DFT results

Formula; Symmetry; Functional; V_zz at the Ba nucleus [×10²¹ V/m²]; Ba-site field-gradient asymmetry parameter; Magnitude of the Ba quadrupole coupling constant [MHz]; Highest NQR transition frequency for Ba [MHz]; V_zz at the Sr nucleus [×10²¹ V/m²]; Sr-site field-gradient asymmetry parameter
Ba₂SrB₂S₆; C2/m, no. 12; r2SCAN+rVV10; 5.11; 0.02; 29.2; 14.6; -5.50; 0.49